Simulation summary

La2PdPt4Sb3 in P-4m2; r²SCAN; σ_abs/V for a small spherical nanoparticle in water at λ = 400–700 nm 16 μm²/μm³; σ_abs/V for a small spherical nanoparticle in water at λ = 700–1350 nm 6.9 μm²/μm³